First-principles data

Task: estimate the r2SCAN+rVV10 result for wurtzite AlN co-doped with Ca (16.7% of cation sites) and Si (16.7% of cation sites) ((0001) epitaxial film, +3% biaxial strain, alloy modeled by one Al32Ca8Si8N48 SQS) (remark: not checked against measurements).
Answer: open-circuit LA velocity along c, v_L^D 9.46 km s⁻¹

Task: estimate the ωB97M-V//ωB97X-D3(BJ) result for the oxo-transfer reaction MoCl4 + N2O → MoOCl4 + N2 in the gas phase (remark: this method missed its lab check on transition metals' reaction enthalpies).
Answer: heat of reaction ΔH at 298 K -254.8 kJ mol⁻¹, Gibbs free energy of reaction at 100 °C and 1 bar -247.5 kJ mol⁻¹, Gibbs free energy of reaction at 200 °C and 1 bar -246.3 kJ mol⁻¹, Gibbs free energy of reaction at 300 °C and 1 bar -245.3 kJ mol⁻¹ and Gibbs free energy of reaction at 400 °C and 1 bar -244.4 kJ mol⁻¹